DFT results

At the PBEsol level, a (010)-oriented surface of InSb (indium monoantimonide) (Pmmn) (t_film = 11.7 Å) shows an electron work function of 4.27 eV. Measurements on InSb (F-43m) find a work function of 4.62 eV.

At the PBEsol level, a freestanding sheet of MoTe₂ (molybdenum(IV) telluride) shows an electron work function of 4.53 eV.